Computed values

iodine-modified NiSi(010) (initially bare, 7.1 adsorbed I/nm², Pnma indexing with b as the smallest lattice constant), removal of one surface atom as SiI4(g), 1.13 nm² supercell
functional: RPBE//r2SCAN+rVV10
remark: not checked against measurements; a rebuilt layer, which a real surface needn't reach; an upper bound; the starting surface has a lower form
removal energy of the most easily removed site found, with surface species providing any ligands: 1.46 eV